Crystal, Symmetry, Functional, Result
Ac₃Au₂Si₂, No. 71, r2SCAN, energy above competing phases 42 meV/atom; states at Fermi level 0.54 per eV per atom
Na3YCl6, R-3, r²SCAN+rVV10, energy above competing phases 15 meV/atom
Mg2NiBeSi2, Pmn21, r2SCAN, energy above competing phases 106 meV/atom; states at Fermi level 0.35 per eV per atom
Cd2OCl2, P-3m1, r²SCAN+rVV10, energy above competing phases 78 meV/atom
BaFe₂KO₆, No. 166, r²SCAN+U, energy above competing phases 61 meV/atom
LaNi4In, F-43m, r2SCAN, energy above competing phases 42 meV/atom; states at Fermi level 0.51 per eV per atom
LaZrGe, I4/mmm, r²SCAN+rVV10, energy above competing phases 34 meV/atom; states at Fermi level 0.61 per eV per atom
Cr3AlB4, Pmmm, r2SCAN, energy above competing phases -4 meV/atom; states at Fermi level 0.20 per eV per atom
Al₃NaO₉Ti₂, No. 148, r2SCAN, energy above competing phases 74 meV/atom
AlCNTh, No. 63, r²SCAN+rVV10, energy above competing phases 28 meV/atom; states at Fermi level 0.07 per eV per atom